First-principles data

AlN, Ga_Al–Ti_Al center, charge 0, spin 1/2, about C1 symmetry, nucleus: N with 2 Al at 1.87 Å, 1 Ga at 1.93 Å and 1 Ti at 2.05 Å, 2.05 Å from the atom with the most spin by PBEsol on HSE06 geometries -> ¹⁴N isotropic hyperfine coupling constant -3.42 MHz, axial part b of the ¹⁴N hyperfine interaction (A∥ = a_iso + 2b) 0.92 MHz, ¹⁴N nuclear quadrupole coupling constant 0.97 MHz, spin density integrated over the atom's Voronoi cell 0.029 electrons
GaN, Fe_Ga–Zn_Ga center, charge -1, spin 5/2, about Cs symmetry, nucleus: N with 2 Ga at 1.91 Å, 1 Fe at 1.92 Å and 1 Zn at 2.03 Å, 1.92 Å from the atom with the most spin by r2SCAN on HSE06 geometries (remark: in a test radical the isotropic part was over 25% off the all-electron value) -> ¹⁴N isotropic hyperfine coupling constant 6.82 MHz, axial part b of the ¹⁴N hyperfine interaction (A∥ = a_iso + 2b) 0.91 MHz